Calculated properties

With r²SCAN, we obtain for monoclinic S6 Sc2 Tl3 V1 [C2/m] an electron DOS effective mass of 1.1 m_e, an effective density of states in the conduction band at 300 K of 2.8e+19 per cm³, a splitting between the lowest CB and the next like-spin CB of 0.80 eV, an exchange splitting between the conduction band minima of the two spin channels of 0.65 eV, an effective mass of holes of 0.42 m_e and a valence band DOS mass of 0.46 m_e.
Calculations on orthorhombic Ag2 Ba1 Ge1 S4 [I222] with r²SCAN yield an electron DOS effective mass of 0.31 m_e, an effective density of states in the conduction band at 300 K of 4.4e+18 per cm³, a CB1–CB2 separation of 1.50 eV, an effective mass of holes of 0.50 m_e, a valence band DOS mass of 0.50 m_e and an effective density of states in the valence band at 300 K of 8.8e+18 per cm³.
With r²SCAN+U, we obtain for tetragonal Co1 Mg6 Ni1 O8 [P4/mmm] an electron DOS effective mass of 19 m_e, an effective density of states in the conduction band at 300 K of 2.1e+21 per cm³, a splitting between the lowest CB and the next like-spin CB of 0.01 eV, an effective mass of holes of 4.7 m_e, a valence band DOS mass of 5.3 m_e and an effective density of states in the valence band at 300 K of 3.1e+20 per cm³.
With r²SCAN, we obtain for orthorhombic As1 Bi1 Ca2 O6 [Cmc21] an electron DOS effective mass of 2.0 m_e, an effective density of states in the conduction band at 300 K of 7.2e+19 per cm³, a CB1–CB2 separation of 0.65 eV, an effective mass of holes of 8.6 m_e, a valence band DOS mass of 8.5 m_e and an effective density of states in the valence band at 300 K of 6.2e+20 per cm³.
Calculations on monoclinic Hg1 O6 Rh1 Te1 [C2/c] with r²SCAN yield an electron DOS effective mass of 2.9 m_e, an effective density of states in the conduction band at 300 K of 1.2e+20 per cm³, a splitting between the lowest CB and the next like-spin CB of 0.00 eV, an exchange splitting between the conduction band minima of the two spin channels of 0.94 eV, an effective mass of holes of 1.4 m_e and a valence band DOS mass of 2.2 m_e.
With r²SCAN, we obtain for trigonal Ca1 F6 Tc1 [P312] an electron DOS effective mass of 43 m_e, an effective density of states in the conduction band at 300 K of 7.1e+21 per cm³, a splitting between the lowest CB and the next like-spin CB of 0.00 eV, a valence band DOS mass of 40 m_e, an effective density of states in the valence band at 300 K of 6.4e+21 per cm³ and a separation of the two highest valence bands in the VBM spin channel of 0.00 eV.
With r²SCAN+U, we obtain for monoclinic Co2 O11 Se2 V2 [P21/m] an electron DOS effective mass of 6.0 m_e, an effective density of states in the conduction band at 300 K of 3.6e+20 per cm³, a splitting between the lowest CB and the next like-spin CB of 0.00 eV, an effective mass of holes of 19 m_e, a valence band DOS mass of 15 m_e and an effective density of states in the valence band at 300 K of 1.5e+21 per cm³.
Calculations on LiCo2TeO6 [P1] with r²SCAN+U yield an electron DOS effective mass of 4.8 m_e, an effective density of states in the conduction band at 300 K of 2.6e+20 per cm³, a splitting between the lowest CB and the next like-spin CB of 0.12 eV, an exchange splitting between the conduction band minima of the two spin channels of 1.43 eV, an effective mass of holes of 6.5 m_e and a valence band DOS mass of 6.8 m_e.